Crystal	Space group	experiment	Functional	Remark	Energy of formation [eV per atom]
Pb2O3	Pnma, no. 62	Pb2O3 (P21/c): formation enthalpy = -1.019 eV/atom (298 K)	DFT-r2SCAN	-	-1.1
W3SeS	Cmcm, no. 63	-	rev-vdW-DF2	doubtful: it includes the strain energy of another functional's geometry	0.0
FeCo9	P-6m2, no. 187	-	PET-OMat-S (machine-learned potential)	-	0.0
Li2SiS3	Cc, no. 9	-	rSCAN	doubtful: it includes the strain energy of another functional's geometry	-1.2
RbAgAu2Se2	C2/m	-	SG4	-	-0.4
InGaZnO4	R3m, no. 160	-	DFT-r2SCAN	-	-1.9
Ga5NP4	I-4	-	DFT-HSE06	-	-0.4
Co4Ni3Pt3	Cmmm, no. 65	-	DFT-r2SCAN	-	-0.1
Fe2GeO5	Cmcm, no. 63	-	DFT-r2SCAN	-	-1.6
Fe3Co2Ni3B4	Cm, no. 8	-	optPBE-vdW	doubtful: it includes the strain energy of another functional's geometry	-0.2
Sr3Nb2O8	R-3m, no. 166	-	DFT-HSE06	-	-3.0
TaW3Mo2N6	P3m1, no. 156	-	SevenNet-0 (machine-learned potential)	-	-0.3
Zr6CuGa2	P-62m, no. 189	-	DFT-r2SCAN	-	-0.4
TiTaSe4	C2/m, no. 12	-	DFT-r2SCAN	doubtful: it includes the strain energy of another functional's geometry	-0.9
BaO3	Aea2, no. 41	-	r²SCAN+D3(BJ)	-	-1.6
SnMoSe3Te	Pm, no. 6	-	DFT (LDA)	doubtful: it includes the strain energy of another functional's geometry	-0.2
Ti4MoIr5	P4/mmm, no. 123	-	r²SCAN+SOC	doubtful: it includes the strain energy of another functional's geometry	-0.8
ordered Hg0.25Zn0.75S	P3m1, no. 156	-	DFT-PBEsol	-	-0.6
LiInF3	P-1, no. 2	-	DFT-PBEsol	-	-2.5
FrCuO	Cmcm, no. 63	-	DFT (LDA)	doubtful: it includes the strain energy of another functional's geometry	-1.1
HfTaSe2Te2	Cm, no. 8	-	rVV10	-	-0.7
ordered Ge0.8Sn0.2	C2/m, no. 12	-	DFT-PBEsol	-	0.0
SnNi2Se3	P-3m1, no. 164	-	MACE-MPA-0 (machine-learned potential)	-	-0.3
Cu2Al2Se2TeS	P1	-	MS0	-	-0.6